First-principles data

[PBE0-D3(BJ)//ωB97X-D3(BJ)] gaseous Si(CF3), name: (trifluoromethyl)silicon (remark: not checked against measurements): ionisation energy (vertical) = 8.56 eV, first adiabatic ionization energy (cation relaxes to a rearranged structure) = 6.78 eV, EA_vert = 1.79 eV, anion VDE = 2.06 eV
[r2SCAN-D4//ωB97X-D3(BJ)] the gas-phase dissociative ionization e⁻ + IrCp(C2Me2)(CO) → IrCp(CO) + MeC≡CMe⁺ + 2 e⁻, C2Me2: 2-butyne (remark: not checked against measurements; a ground state's spin is unsure): thermodynamic threshold (T = 0 K) = 11.54 eV
[r2SCAN+rVV10] SiMe3Cl adsorbed on amorphous HfO2 with 6.7 OH per nm², coverage 0.84 per nm², intact (remark: one small patch, and a learned potential made the glass): shortest interfacial Cl-Hf bond, adsorbate Cl to substrate Hf = 3.07 angstrom, largest Si-Cl bond length change, adsorbed minus free molecule = 0.040 angstrom
[DD-RSH-CAM] silicon, N_i (remark: a lower state may be missing; unreliable, as a larger cell changes the relaxation energy greatly; this method missed its lab check on levels): average vibrational quantum for electron capture by a centre of charge +1 = 23 meV
[r2SCAN+rVV10] (001)-oriented SrRuO3/P4mm-PbTiO3/SrRuO3 heterostructure with SrO-terminated electrodes under short-circuit boundary conditions, 17 cation planes thick, ending in TiO2, cubic perovskite SrRuO3 strained to fit the film, abrupt single-domain model, with Hf in place of all the outermost cations at its top interface, polarized toward the top interface (remark: not checked against measurements; a band edge is near the Fermi level in r2SCAN+rVV10, so carriers may spill into the film): out-of-plane zero-field polarization of the structure at the film center = 59.5 μC cm⁻²
[HSE06] interstitial H in amorphous In-Ga oxide (In:Ga = 2:1) (remark: a learned potential made the glass; not checked against measurements; the RPA puts such levels lower in energy): inter-sample SD of the (+1/-1) defect transition level from each charge state's minimum-energy site (non-hydride configurations excluded at q = -1) = 0.13 eV
[r²SCAN] indium gallium zinc oxide [R3m, #160], Nb_In (remark: the spin is unsure): unpaired electron count at charge +2 = 0.0, unpaired electron count at charge +1 = 1
[r2SCAN+rVV10 on rescaled PBEsol geometries] titanium nitride [Fm-3m, #225], surface step with line direction [011] on the (100) plane, one-layer step without reconstruction, taken from a (3 -1 1) vicinal with 4.5 Å terraces, most stable PBEsol edge at the centre of the chemical potential window, lowest coordination at N (CN 3), 0.5 more N per period along the step than bulk and terraces account for (remark: this method missed its lab check): step formation energy per period at chemical potentials midway between the elemental limits = 954 meV, formation energy per unit length of step edge (chemical potentials centered between the pure-element bounds) = 318.4 meV/Å, ledge energy per edge period in equilibrium with a pure titanium reservoir = 1976 meV, ledge energy per edge period in equilibrium with a pure nitrogen reservoir = -69 meV
[RPBE] scandium monosilicide [Cmcm, #63], oxygen displaced off-center from the silicon lattice site (remark: not checked against measurements): defect formation energy relative to the lowest-energy O site at the Sc-rich limit where a native defect becomes spontaneous = 0.00 eV, defect formation energy relative to the lowest-energy O site at the Si-rich limit where a native defect becomes spontaneous = 1.91 eV, formation energy relative to the most stable O site, at the midpoint of the chemical potential range = 0.29 eV
[optB88-vdW//rev-vdW-DF2] Ni(cyclo-CCHCHCHCH)(NO)(ads) on Ni(111) (remark: the same calculation in rev-vdW-DF2 missed its lab check; a ligand is bound by another atom than usual): E_f [Ni(s)/CH4(g)/NH3(g)/H2O(g)/H2(g) references] = 6.98 eV
[r2SCAN molecular dynamics] bare Ag(111), recoil ejection of Ag from the surface, kick along the outward normal to the Ag atom, which has 9 Ag-Ag bonds to the surface and is outermost, 0.86 nm² cell at 0 K, one trajectory after a recoil of 3.86 eV: strongest attractive force pulling the silver atom back towards the surface = 1.25 eV/Å, Ag rise at F_max = 2.18 angstrom, polar angle of the outgoing velocity as the Ag comes free = 0 deg, lateral KE of the ejected Ag as it comes clear = 0.00 eV, kinetic energy Ek of the slab as the silver atom comes free of the surface = 0.14 eV, maximum slab-atom displacement d_max as the Ag clears the surface = 0.10 angstrom
[r2SCAN+rVV10//rev-vdW-DF2] reaction Ru(C2H5)Cp(CO)2* + O* → Ru(CH3CH)Cp(CO)2* + OH* on Ru(10-15) (remark: this method puts whole depositions too far uphill): reaction energy relative to isolated adsorbed species, without coadsorbate interactions = -0.23 eV
[r2SCAN with half a core hole] amorphous-phase Ga2O3, O atom (neighbours Ga at 1.90 Å (which has 4 O), Ga at 1.91 Å (4 O), Ga at 1.96 Å (5 O); 2.48 Å from the defect) at an O vacancy (charge +2; the missing O was bonded to 3 Ga; nearest metals Ga at 2.3 Å, Ga at 2.4 Å, Ga at 2.7 Å, Ga at 3.0 Å and Ga at 3.3 Å), broadened by 1 eV, energy scale aligned to the experimental peak of ZnO (remark: not checked against measurements; a learned potential made the glass): cross section at the 1st of 3 maxima in the O K-edge NEXAFS spectrum = 1.18 Mb, maximum cross-section σ_max of O K-edge absorption peak 2 of 3 = 1.18 Mb, oxygen K-edge X-ray absorption cross section at peak 3 of 3 = 0.88 Mb
[PBEsol on rescaled r2SCAN geometries] Mo3Al [Pm-3n, #223], free-standing (100) nanofilm (thickness 0.19 nm), 1 atomic layer, both faces Al/Mo-terminated, 300 K, current along the more conductive in-plane <100> axis (remark: not checked against measurements; functionals differ widely on its moments; very sensitive to the Fermi level): width-normalized ballistic conductance at ΔEF = -0.2 eV = 3.49 G₀/nm, width-normalized ballistic conductance at ΔEF = -0.1 eV = 3.48 G₀/nm, width-normalized ballistic conductance at ΔEF = +0.1 eV = 5.69 G₀/nm, width-normalized ballistic conductance at ΔEF = +0.2 eV = 5.59 G₀/nm
[r2SCAN+rVV10] O-covered RuAl(110) at a coverage of 23.9 O atoms/nm², starting from the clean surface, 1.00 nm² surface cell (remark: a rebuilt layer, which a real surface needn't reach; from a provisional projection; r2SCAN+rVV10's magnetism here may be an artefact): mean ICOHP of the intact Ru–Al back bonds before modification, for surface Ru bonded to 1 O of the added atoms = -2.08 eV, post-modification mean ICOHP of surviving back bonds to Al at surface Ru bonded to 1 added O = -0.83 eV
[HSE06 on r2SCAN+rVV10 geometries] substrate-free Hf0.5Zr0.5O2 film 6 cation layers thick, cut parallel to the (001) plane of the tetragonal P42/nmc crystal, indexed with a = 3.6 Å, b = 3.6 Å, c = 5.2 Å, alternating Hf/Zr layers, coverage of 2 HCl per 26 Å² surface cell on each side (remark: not checked against measurements; sensitive to the arrangement of H; the k-mesh can miss a band edge): E_vac − E_VBM averaged over both surfaces = 8.72 eV, χ (mean of both faces) = 3.92 eV, computed VBM–CBM gap (counting any surface states) = 4.80 eV
[RPBE ΔSCF on r2SCAN+rVV10 geometries] pristine Cu(100), C atom (bonded to 2 H, O and C) of intact adsorbed EtOH, θ = 0.99 nm⁻²: binding energy of the C 1s photoemission line (zero at the Fermi level, calibrated using one measured line) = 286.58 eV
[ωB97X-D3(BJ)] transition structure for the gas-phase conversion of Si(CH3)3(OCH3) and SiH(NH2)3 into SiH(CH3)3 and Si(NH2)3(OCH3), singlet path; second reactant: a molecular model of a hydride on nitride; surface modeled: silicon nitride: breaking Si–O bond length = 1.96 angstrom, MBO of the breaking Si–O bond = 0.49, breaking Si–H bond length = 1.78 angstrom, MBO of the breaking Si–H bond = 0.29, Si-H distance (forming bond) = 1.61 angstrom, MBO(Si···H) for the bond being formed = 0.59
[ωB97X-D3(BJ)] gas-phase protolysis Ru(C2H5)Cp(CO)2 + HN(CH3)2 → Ru(N(CH3)2)Cp(CO)2 + C2H6: ΔS_rxn at 298 K and 1 bar = -23.9 J/(mol K), ΔZPE of reaction = -4.3 kJ/mol
[RPBE + defect scattering theory] copper dialuminide [I4/mcm, #140], Ru_Cu (remark: not checked against measurements): average residual resistivity per at.% over crystal directions, dilute limit = 6.97 μΩ cm per at.%
[r2SCAN+rVV10] clean InN(0001)-(2×2) surface with In adatoms, reaction H2(g) → H* + H* (dissociative adsorption; H goes to the In adatom and H to the In rest atom) at an adatom and the nearest rest atom (bare In and bare In), 1.30 nm² surface cell: ZPE contribution to the surface reaction barrier Ea, referenced to the adsorbed reactant = -0.08 eV, ZPE correction to the apparent activation barrier, measured from the separated reactants = -0.01 eV, zero-point energy correction to the adsorption energy before reaction = 0.07 eV
[HSE06] amorphous Al2O3 film on amorphous InGa3Zn2O8, O atom (bonded to 3 Al at 1.77 to 1.86 Å; 3.3 Å from the defect's centre; 2.4 Å into the amorphous Al2O3 from the interface) at an O vacancy with added 2 H (charge +2; 0.9 Å into the amorphous InGa3Zn2O8 from the interface) in a stack (remark: one small model of the interface; includes a wider rearrangement of the stack): ground-state intrinsic atomic orbital charge q_IAO of O = -0.89 e
[PBEsol on rescaled r2SCAN geometries] aluminum [Fm-3m, #225], Ti_Al-H_i pair, 108-site cell, d_pair = 4.32 Å, 1 host neighbor in common, CN(H–Al) = 4 (remark: not checked against measurements; takes r2SCAN's k-mesh correction, which is too large for this functional; may not be converged with the k-mesh): binding energy (positive for attraction) = -0.023 eV
[LDA] ZrO2:Ce (3.12 cat%) in the monoclinic P21/c phase, unstressed, disorder represented by a single Zr31CeO64 quasirandom cell: tr(ε^S)/3 (static, relative) = 19.9, lowest eigenvalue of the clamped static dielectric tensor = 16.3, middle eigenvalue of the static dielectric tensor at fixed strain = 20.7, maximum principal value of the clamped static dielectric tensor (constant strain) = 22.7